- OH-terminated AlN(0001) with H₂O replacing OH on one in four of the top Al atoms, surface O atom (bonded to H and Al; accepting an H bond from O; level with the adsorbate-free surface's top heavy atom) beside intact adsorbed AlCl3, θ = 1.00 nm⁻²: r2SCAN ΔSCF on r2SCAN+rVV10 geometries (remark: its lab check passed, but had no case like this; the slab has an unscreened polarization field; the surface is metastable, as it has a lower form; the slab's own field lowers the top's lines by roughly 0.55 eV against the substrate's; a bond of the surface opens) O 1s core-level binding energy (CLBE, from the surface's pre-adsorption vacuum level, aligned to one measured peak) 536.38 eV
- hydroxyl-covered wurtzite-type ZnO(0001) bearing 5.6 bridge-bonded OH groups per square nanometer, surface O atom (bonded to H and Zn, and to Al of the adsorbate; donating an H bond to O; 0.6 Å above the adsorbate-free surface's top heavy atom) beside reacted AlEt3 (split into C4H10Al (on O) and C2H5 (on Zn)), θ = 0.92 nm⁻²: HSE06 ΔSCF on r2SCAN+rVV10 geometries (remark: its lab check passed, but had no case like this; the slab has an unscreened polarization field; the slab's own field lowers the top's lines by roughly 0.2 eV against the substrate's; other products may be lower) O 1s core-level binding energy (CLBE, from the surface's pre-adsorption vacuum level, aligned to one measured peak) 534.49 eV, O 1s core-level shift with respect to the substrate line 1.37 eV
- bare, unpassivated amorphous Al₂O₃, surface O atom (bonded to 2 Al, and to Zr of the adsorbate; 0.2 Å above the adsorbate-free surface's top heavy atom; one of 2 alike) beside reacted ZrCl4 (split into Cl3Zr (on Al and O) and Cl (on Al)), θ = 0.90 nm⁻²: HSE06 ΔSCF on r2SCAN+rVV10 geometries (remark: its lab check passed, but had no case like this; one small patch, and a learned potential made the glass; other products may be lower) O 1s core-level binding energy (CLBE, from the surface's pre-adsorption vacuum level, aligned to one measured peak) 537.24 eV, O 1s core-level shift with respect to the substrate line 0.41 eV
- (101) surface of α-cristobalite SiO₂ with OCH₃ at a coverage of 4.9 nm⁻², surface O atom (bonded to 2 Si, and to Hf of the adsorbate; 2.2 Å below the adsorbate-free surface's top heavy atom) beside intact adsorbed HfCl4, θ = 0.61 nm⁻²: r2SCAN ΔSCF on r2SCAN+rVV10 geometries (remark: its lab check passed, but had no case like this) O 1s core-level binding energy (CLBE, from the surface's pre-adsorption vacuum level, aligned to one measured peak) 537.70 eV, O 1s core-level shift with respect to the substrate line 0.84 eV, O 1s BE shift from the substrate line (initial-state part only) 1.04 eV, final-state relaxation term in BE(O 1s) − BE(substrate O 1s) -0.20 eV
- hydroxylated monoclinic HfO₂ (001) facet with 7.6 μ-OH groups per nm², O atom (bonded to Mo, and to Hf of the surface) of intact adsorbed MoO2Cl2, θ = 0.95 nm⁻²: PBEsol ΔSCF on r2SCAN+rVV10 geometries (remark: its lab check passed, but had no case like this) O 1s core-level binding energy (CLBE, from the surface's pre-adsorption vacuum level, aligned to one measured peak) 536.18 eV, O 1s core-level shift with respect to the substrate line 0.77 eV
- (2×1)-reconstructed bare diamond(100) surface with unbuckled dimers, O atom (bonded to Mo) of intact adsorbed MoO2Cl2, θ = 0.99 nm⁻²: PBEsol ΔSCF on r2SCAN+rVV10 geometries (remark: its lab check passed, but had no case like this; partly dissociated, with a bond stretched by over 18%; less sure, as electrons probably drifted into a level that the hole pulls down) O 1s core-level binding energy (CLBE, from the surface's pre-adsorption vacuum level, aligned to one measured peak) 536.61 eV
- amorphous InGaZnO₄ with a surface OH density of 6.9 nm⁻², surface O atom (bonded to Ga and In, and to Al of the adsorbate; 1.2 Å below the adsorbate-free surface's top heavy atom) beside the adsorbed product of the step O-AlEt2* + H2O → O-AlEt(OH)* + C2H6 (earlier: AlEt3 monomer binds at O-H and loses Et as C2H6), θ = 0.86 nm⁻²: HSE06 ΔSCF on r2SCAN+rVV10 geometries (remark: its lab check passed, but had no case like this; one small patch, and a learned potential made the glass; the surface is metastable, as it has a lower form; the product may have lower forms) O 1s core-level binding energy (CLBE, from the surface's pre-adsorption vacuum level, aligned to one measured peak) 535.38 eV, O 1s core-level shift with respect to the substrate line 0.84 eV
- clean hexagonal La₂O₃(0001), O atom (in C5H7O2; bonded to C, and to 2 La of the surface) of reacted acetylacetone (enol) (split into C5H7O2 (on La) and H (on O)), θ = 0.83 nm⁻²: HSE06 ΔSCF on r2SCAN+rVV10 geometries (remark: its lab check passed, but had no case like this; other products may be lower; a little less sure, as it converged slowly) O 1s core-level binding energy (CLBE, from the surface's pre-adsorption vacuum level, aligned to one measured peak) 536.12 eV
- hydroxylated monoclinic ZrO₂ (001) facet with 7.5 μ-OH groups per nm², O atom (in C2H3O2; bonded to C, and to Zr of the surface) of reacted acetic acid (split into C2H3O2 (on Zr) and H (on O)), θ = 0.93 nm⁻²: PBEsol ΔSCF on r2SCAN+rVV10 geometries (remark: its lab check passed, but had no case like this; other products may be lower) O 1s core-level binding energy (CLBE, from the surface's pre-adsorption vacuum level, aligned to one measured peak) 536.64 eV, O 1s core-level shift with respect to the substrate line 1.51 eV
- TaN(001)/monoclinic HfO₂(001)/TaN(001), O atom (bonded to 4 Hf at 2.12 to 2.21 Å; 2.6 Å from the defect's centre; 4.6 Å into the monoclinic HfO2(001) from the electrode's outer plane) at an O vacancy (2.0 Å into the monoclinic HfO2(001) from the electrode's outer plane) in a stack: LAK ΔSCF on r2SCAN geometries (remark: atoms' shifts narrowly missed their lab check; one small model of the interface; the stack has a lower, rebuilt form; atoms move off their sites; the oxide's binding energies are probably too high) O 1s BE (vs. E_F, calibrated to one measured line) 532.32 eV
- pristine Ti(0001), O atom (in C2H3O; bonded to C, and to 3 Ti of the surface) of reacted acetic acid (split into C2H3O (on Ti) and OH (on Ti)), θ = 0.84 nm⁻²: r2SCAN ΔSCF on r2SCAN+rVV10 geometries (remark: its lab check passed, but had no case like this; other products may be lower) O 1s binding energy (referenced to the Fermi level, calibrated to one measured line) 532.20 eV
- bare Rh(111), O atom (in OH; bonded to H, and to 3 Rh of the surface) of the adsorbed product of the step H2O → OH* + H* (H2O dissociates at a bond to H), coverage 1.01 per nm²: r2SCAN ΔSCF on r2SCAN+rVV10 geometries (remark: the product may have lower forms) O 1s binding energy (referenced to the Fermi level, calibrated to one measured line) 531.20 eV
- W(110)-(2×1) with 0.5 ML of O in threefold hollow sites, O atom (in ClMoO2; bonded to Mo, and to W of the surface) of reacted MoO2Cl2 (split into ClMoO2 (on W) and Cl (on W)), θ = 0.88 nm⁻²: PBEsol ΔSCF on r2SCAN+rVV10 geometries (remark: its lab check passed, but had no case like this; other products may be lower) O 1s binding energy (referenced to the Fermi level, calibrated to one measured line) 530.62 eV
- pristine Al(111), O atom (in C6H5CoO; bonded to C) of the adsorbed product of the step CoCp(CO)2 → Co(C5H5)(CO)* + CO*, θ = 0.91 nm⁻²: PBEsol ΔSCF on r2SCAN+rVV10 geometries (remark: its lab check passed, but had no case like this; the product may have lower forms) O 1s binding energy (referenced to the Fermi level, calibrated to one measured line) 532.47 eV
- bare (010) face of beta-Ga₂O₃, surface O atom (bonded to 2 Ga, and to Mo of the adsorbate; 0.2 Å above the adsorbate-free surface's top heavy atom) beside reacted MoO2Cl2 (split into ClMoO2 (on Ga and O) and Cl (on Ga)), θ = 0.73 nm⁻²: r2SCAN ΔSCF on r2SCAN+rVV10 geometries (remark: its lab check passed, but had no case like this; the surface is metastable, as it has a lower form; other products may be lower) O 1s core-level binding energy (CLBE, from the surface's pre-adsorption vacuum level, aligned to one measured peak) 537.27 eV, O 1s core-level shift with respect to the substrate line 0.93 eV, O 1s BE shift from the substrate line (initial-state part only) 1.35 eV, final-state relaxation term in BE(O 1s) − BE(substrate O 1s) -0.42 eV
- bare Cu(111), O atom (in C3NiO3; bonded to C; one of 3 alike) of the adsorbed product of the step Ni(CO)4 → Ni(CO)3* + CO*, coverage 1.14 per nm²: PBEsol ΔSCF on r2SCAN+rVV10 geometries (remark: its lab check passed, but had no case like this; the product may have lower forms) O 1s binding energy (referenced to the Fermi level, calibrated to one measured line) 532.46 eV